Calculated properties

Q: What does MACE-MPA-0 (machine-learned potential) give for Ga₆CrTi (space group No. 123)?
A: The volume is 15.4 Å³/atom.

Task: estimate the HISS+SOC result for As substituting for Sb (site 3 of 4) in HgGa4Sb4Te (space group R3m) (1 in 16).
Answer: calculated widest gap near the Fermi level 0.374 eV and calculated gap between filled and empty levels 0.374 eV

Q: What does SG4 give for D024 Pt₃Zr (remark: doubtful: it includes the strain energy of another functional's geometry)?
A: The formation energy is -1.05 eV/atom.
When it is measured, the formation enthalpy is -552 kJ/mol (298 K).

Q: What does HSE06 give for the (112̄0) surface plane of GaHf₂N (space group No. 166) (6.4 Å film)?
A: The density of states within about 0.2 eV of the Fermi level is 0.446 states/eV per atom.

Task: estimate the rVV10 result for TaVSn2Se8 (space group P-1).
Answer: density of states within about 0.4 eV of the Fermi level 0.515 states/eV per atom, spin polarisation near the Fermi level 29.13 %, highest zone-centre vibration of the computed cell 226.4 cm⁻¹ and largest spin moment on one atom 1.268 μB

Task: estimate the LDA result for the (112̄0) surface plane of Zn₂HgSe₂Te (space group No. 156) (8.4 Å film) (remark: doubtful: it includes the strain energy of another functional's geometry).
Answer: surface energy 0.35 J/m2

Task: estimate the LDA result for the (112̄0) surface plane of CuCs₅Sb₂ (space group No. 166) (9.5 Å film) (remark: doubtful: it includes the strain energy of another functional's geometry).
Answer: surface energy 0.39 J/m2

Task: estimate the OFR2 result for neutral v_Sn in SnTi₃C (space group No. 63) (30-atom cell).
Answer: density of states within about 0.4 eV of the Fermi level 0.756 states/eV per atom

Q: What does PBEsol give for Mn substituting for Au in Na3AuO2 (space group P42/mnm) (1 in 8)?
A: The substitution energy is -0.27 eV.

Q: What does BEEF-vdW give for B_Ge in GeCu₂O₄ (space group No. 15) (1 in 4) (remark: doubtful: it includes the strain energy of another functional's geometry)?
A: The substitution energy is 0.22 eV.

Q: What does PBEsol give for Se_Si (11-fold site) in Al₂Fe₃Si₃ (space group No. 2) (1 in 12)?
A: The net spin moment of the cell is 2 μB and the largest spin moment on one atom is 0.419 μB.

Task: estimate the r2SCAN result for the (11-20) surface of BaGa (space group P63/mmc) (16.8 Å film).
Answer: surface energy 0.59 J/m2

Q: What does BLYP give for Au substituting for Zn (5-fold site) in CaPdZn2Ge (space group C2) (1 in 10) (remark: doubtful: it includes the strain energy of another functional's geometry)?
A: The substitution energy is -0.14 eV.

Q: What does MS0 give for a (0001)-oriented film of Mo₂Ti₃ (about 9 Å thick ({111} on the underlying cubic axes), with V for the outermost Ti) (remark: doubtful)?
A: The work function is 4.26 eV.

Task: estimate the HSE06 result for CoSrTeO₅ (space group No. 15).
Answer: calculated band gap 2.73 eV

Q: What does PBEsol give for K4ICl3 (space group Pm-3m)?
A: The volume is 34.3 Å³/atom.

Task: estimate the rVV10 result for a neutral Sc interstitial in MgSc2Br6 (space group C2/m) (27-atom cell).
Answer: density of states within about 0.4 eV of the Fermi level 0.539 states/eV per atom

Task: estimate the PBEsol result for Sn₃Ba₄TeS₁₂ (space group No. 6).
Answer: calculated band gap 0.77 eV

Q: What does LDA give for the (101̄0) surface plane of Al₆RhGe₂ (space group No. 189) (5.8 Å film)?
A: The density of states within about 0.2 eV of the Fermi level is 0.395 states/eV per atom.

Task: estimate the vdW-DF2 result for the (1 1 0) surface plane of Ni₂Ge₃O₈ (space group No. 12) (4.9 Å film).
Answer: largest spin moment on one atom 1.574 μB

Q: What does PBEsol give for the (101̄0) surface plane of C14 Laves phase EuMg₂ (16.2 Å film)?
A: The surface energy is 0.72 J/m2.

Task: estimate the r2SCAN result for the (1 1 0) surface plane of AlAu₂Ti (space group No. 123) (6.5 Å film).
Answer: largest spin moment on one atom 1.083 μB

Task: estimate the evGW@r²SCAN result for RuAsS (space group No. 4).
Answer: calculated band gap 1.64 eV
In experiments on RuAsS (arsenopyrite type, P21/c), the optical gap is 1.2 eV (298 K, approximate, diffuse reflectance).

Task: estimate the HSE06 result for a 2D sheet of PtSnS₂Se₂.
Answer: calculated widest gap near the Fermi level 1.695 eV and calculated gap between filled and empty levels 1.695 eV

Task: estimate the r²SCAN+D3(BJ) result for neutral Cl_I (site 1 of 2) in ordered TiCl₁.₅I₁.₅ (space group No. 38) (32-atom cell, from the pure elements).
Answer: formation energy -0.99 eV

Q: What does r2SCAN give for Ti₂HfSi₂ (space group No. 127)?
A: The lattice constant a is 6.887 Å, the lattice constant c is 3.374 Å, the density is 6.856 g/cm³, the mean distance to the nearest neighbour is 2.552 Å and the shortest distance between two atoms is 2.408 Å.

Q: What does MACE-MPA-0 (machine-learned potential) give for neutral Al_Ge in GeAl₂O₄ (space group No. 40) (42-atom cell, from the pure elements)?
A: The formation energy is -1.83 eV.

Task: estimate the PBEsol result for the (101̄0) surface plane of GaPdLa (space group No. 189) (18.6 Å film).
Answer: work function 2.58 eV

Task: estimate the HSE06 result for neutral v_Tl (site 1 of 2) in Tl₂O (space group No. 166) (24-atom cell).
Answer: calculated widest gap near the Fermi level 0.264 eV, calculated gap between filled and empty levels 0.210 eV, net spin moment of the cell 1 μB and largest spin moment on one atom 0.197 μB

Task: estimate the SCAN+rVV10 result for Ga₃PAs₂ (space group No. 20) (remark: doubtful: it includes the strain energy of another functional's geometry).
Answer: formation energy -0.39 eV/atom

Task: estimate the r²SCAN+rVV10 result for a neutral Cd vacancy in Cd2Zn2SSe3 (space group Amm2) (32-atom cell, from the pure elements) (remark: doubtful: it includes the strain energy of another functional's geometry).
Answer: formation energy 3.76 eV

Q: What does HSE06 give for the (1 1 0) surface plane of c-BP (9.6 Å film)?
A: The ionization energy is 6.12 eV.